First-principles data

1. α-cristobalite SiO2(101) with a single-silanol surface concentration of 4.9 × 10¹⁴ cm⁻², reaction La-O-H* + GaMe3 → La-O-GaMe2* + CH4 (next cycle's ligand exchange; following O-H* + LaCp3 → O-La(C5H5)2* + CpH and then O-La(C5H5)2* + H2O → O-La(C5H5)(OH)* + CpH and then O-La(C5H5)(OH)* + H2O → O-La(OH)2* + CpH; the grafted La is bonded to two O and two OH of the surface), calculated in a cell of 1.63 square nanometers: transition-state theory on RPBE//r²SCAN+rVV10 (remark: r2SCAN+rVV10 missed its lab check on barriers; the starting surface has a lower form) lg(k/s⁻¹) for passage over the barrier from the adsorbed state at 400 °C 5.6